First-principles data

PBEsol gives the band of the skeletal bend at C bonded to three C and Hf (mixed with the skeletal bend at CH bonded to two C and Hf; 2 modes per cell) at the reacting site after the step O-H* + Hf(MeCp)2Me(OMe) → O-Hf(MeCp)2Me* + MeOH on α-cristobalite SiO2(101) with 4.9 single silanols per nm² (1.6 nm² cell) (remark: such values missed their lab check in r2SCAN+rVV10; the product may have lower forms) a harmonic wavenumber (intensity-weighted mean) of 615 cm-1.